First-principles data

We ran DFT-HSE06 on tetragonal ordered Rb0.75Li0.25Br in P4/nmm and found that its computed smallest direct gap is 5.34 eV.
We ran DFT-r2SCAN on TlPbBi2NiNb3O13 in P1 and found that its E_form is -2.09 eV atom⁻¹.
We ran DFT-r2SCAN on Ca3MgO in Pm-3m and found that its phonon-limited resistivity at 300 K along the most conductive direction (r2SCAN) is 16.45 uOhm cm, its resistivity anisotropy ρ_max/ρ_min (r2SCAN) is 1.00, its Ziman resistivity ρe-ph at T = 77 K (r²SCAN) is 2.44 uOhm cm, its r2SCAN relative temperature coefficient of the electron-phonon resistivity, d(ln ρ)/dT, at 300 K is 0.366 % per K, its electron transport lifetime τtr at 300 K (Drude model, r2SCAN) is 19.7 fs and its ħω_p (r²SCAN) is 3.88 eV.
We ran DFT-r2SCAN on Ba3LaAlSiO8 in Pc and found that its E_form is -3.31 eV atom⁻¹.